First-principles data

The initial uptake of tetraisopropoxohafnium after the inhibitor bis(dimethylamino)dimethylsilane (100 Pa; a layer with a one-molecule gap in each cell wherever it stays) on bare W(110) versus amorphous SiO2 with 4.1 OH per nm² (precursor at 10 Pa) was studied in transition-state theory on r²SCAN+rVV10 (no better than guessing on published processes) (remark: this method missed its lab check on sticking probabilities; first steps on ideal surfaces, not a film's selectivity; one patch of a glass that a learned potential made; the slab has a lower form; this approach missed its lab check on selectivity; uptake on SiO2 may be too high; uptake on W(110) may be too high), where its log10 of the W(110)/SiO₂ uptake rate ratio at 150 °C equals 0.0, its log10 of the W(110)/SiO₂ uptake rate ratio at 250 °C equals 0.1 and its log10 of the W(110)/SiO₂ uptake rate ratio at 350 °C equals 0.8.